Calculated properties

Ba₂Pt₄GeSb₃ (space group P-4m2, #115), under biaxial strain of +0.8% in the (110) plane by DFT (r2SCAN) (remark: doubtful) → average DOS within approximately ±0.2 eV of the Fermi level 0.535 states/eV per atom
Cu₂GeTe₃ (space group Imm2, #44) by DFT (PBEsol) → ΔH_f -0.07 eV/atom; vs lab value: Cu2GeTe3 (phase not stated): formation enthalpy -92 kJ/mol (298 K, EMF)
Cd5Cu (space group Pmmm) by DFT (r2SCAN) → density 8.727 g/cm3, nearest-neighbor distance averaged over all atoms 2.875 Å, unit cell dimension a 2.992 Å, unit cell dimension b 3.406 Å, c-axis lattice parameter 11.68 Å, minimum Cu–neighbor distance d_min 2.758 Å
NiPd5C2 (space group C2) by hybrid DFT (HSE06) → ΔH_f 0.10 eV/atom
Ag₂AuGa₄ (space group C2/m, #12) by DFT (r2SCAN) → average DOS within approximately ±0.2 eV of the Fermi level 0.304 states/eV per atom, G_VRH 18.49 GPa, aggregate Young's modulus Y (VRH) 50.91 GPa, polycrystalline Poisson's ratio ν (Hill average) 0.377, polycrystalline P-wave velocity 3.229 km s⁻¹, aggregate shear-wave velocity V_S 1.437 km s⁻¹
CaRhPtSi₂ (space group I-4m2, #119) by DFT (r2SCAN) → ΔH_f -1.01 eV/atom
Mg₂BeZn₂Te₅ (space group I-4m2, #119), uniaxial strain ∥ [110]: -2.4% by PET-OMAD-S (machine-learned potential) → strain energy per atom 1.699 meV per atom, uniaxial normal stress (compression negative) -0.778 GPa
Ta₄V₅ (space group I4/mmm, #139) by DFT (PBEsol) → ΔH_f 0.04 eV/atom
Mg₅ZnS₄Te₂ (space group P3m1, #156) by DFT (PBEsol) (remark: without LO-TO splitting) → highest phonon wavenumber at q = 0 (without LO–TO splitting) 385 cm⁻¹
CdI2-type SiS₂ by PET-OMat-S+D3(BJ) (machine-learned potential) → C44 10.05 GPa, polycrystalline Poisson's ratio ν (Hill average) 0.258
FePdB2 (space group Imma), spins alternating (110) planes by DFT (PBEsol) → total magnetic moment per atom 0.00 μB/atom
ordered SnS₀.₂Te₀.₈ (space group Imm2, #44), at the lattice parameters of Ge₅STe₄ by DFT-LDA → average DOS within approximately ±0.2 eV of the Fermi level 0.154 states/eV per atom